First-principles data

formula, symmetry, functional, result
CaHfN2, I4_1/amd, HSE06, average volume per atom 12.9 Å³/atom
Sr2ThLi2Se5, C2/m, r²SCAN+SOC, enthalpy of formation -1.98 eV per atom
Mg2Zn3SSe4, R3m, PBEsol, electron effective mass m* 0.14 mₑ
Ti2GeAsTe2, P-4m2, SCAN+rVV10, enthalpy of formation -0.67 eV per atom